Q: What does transition-state theory with Eckart tunneling on PW6B95-D3(BJ)//ωB97X-D3(BJ) give for the gas-phase protolysis Mo(CH2CHCH2)Cp(CO)2 + (CH3)3CNH2 → Mo((CH3)3CNH)Cp(CO)2 + CH3CHCH2 (remark: the same calculation in ωB97M-V missed its lab check on rates)?
A: The log10 of the high-pressure-limit rate constant (cm³ molecule⁻¹ s⁻¹) at 100 °C is -33.3, the log10 of the high-pressure-limit rate constant (cm³ molecule⁻¹ s⁻¹) at 200 °C is -29.7, the log10 of the high-pressure-limit rate constant (cm³ molecule⁻¹ s⁻¹) at 300 °C is -27.2 and the log10 of the high-pressure-limit rate constant (cm³ molecule⁻¹ s⁻¹) at 400 °C is -25.4.